Computed values

| formula | space group | system | method | remark | formation energy [eV atom⁻¹] |
|---|---|---|---|---|---|
| Li6PO5I | F-43m | - | HSE06 | - | -2.22 |
| TaNbCN | R-3m | - | PET-OMat-S (machine-learned potential) | - | -0.81 |
| Ta3Sc2S6 | R32 | - | HSE06 | - | -1.39 |
| Cd1 Mo1 Pt2 | P4/mmm | - | PBEsol | - | -0.35 |
| Co4 Fe3 Pd3 | P3m1 | - | HSE06 | doubtful: it includes the strain energy of another functional's geometry | -0.10 |
| Al3 Mn5 | I4/mcm | - | MACE-MPA-0 (machine-learned potential) | - | -0.06 |
| Cd1 Mg1 S1 Te1 | Amm2 | - | PBEsol | - | -0.66 |
| HfNiSi3 | Cmmm | - | r2SCAN+rVV10 | - | -0.56 |
| Au5 Fe1 | C2/m | - | PBEsol | - | 0.08 |
| S2 Se2 Sn1 Ti1 | P-3m1 | - | vdW-DF-cx | doubtful: it includes the strain energy of another functional's geometry | -0.86 |
| Cr1 H6 K2 Li1 | P-3m1 | - | WC | - | -0.22 |
| Ru3 Ta1 | Pm-3m | - | MS-PBEl | - | -0.20 |
| Ba1 Bi4 Br2 O6 | I4/mmm | - | HSE06+D3(BJ) | - | -1.45 |
| Cd1 Ir1 O5 Sr2 | Immm | - | LDA | - | -2.03 |
| Co6 Mn1 V1 | P-6m2 | - | r2SCAN-L | doubtful: it includes the strain energy of another functional's geometry | 0.04 |
| KHI2 | R-3m | - | PBEsol | - | -0.88 |
| Ag1 Cu2 Pb1 Se4 | I-42m | - | SCAN+rVV10 | doubtful: it includes the strain energy of another functional's geometry | -0.17 |
| Se1 Te2 | P6<sub>3</sub>mc | relaxed from Cmc2_1 | r2SCAN | doubtful: it includes the strain energy of another functional's geometry | 0.05 |
| Al1 Pt1 V6 | Pm-3 | - | LDA | doubtful: it includes the strain energy of another functional's geometry | -0.30 |
| Ca3 Ge5 P6 Sn1 | Cm | - | HSE06 | doubtful: it includes the strain energy of another functional's geometry | -0.44 |
| Mg4Pt2PdIn | R-3m | - | HSE06 | - | -0.73 |
| Al2 Ba1 Hf1 O6 | R-3 | - | mBEEF | - | -3.40 |
| Cr1 Mo2 N1 | P6<sub>3</sub>/mmc | - | r2SCAN | - | 0.07 |
| Ge4 S1 Se2 Te1 | I-4m2 | - | r2SCAN | - | -0.06 |